Simulation summary

DFT (PBEsol) run on tetragonal PTO, +1% (110) biaxial strain finished: static k value = 70.7 [experimental value: unstrained PbTiO3 (tetragonal perovskite, P4mm): static permittivity = 200 (298 K)]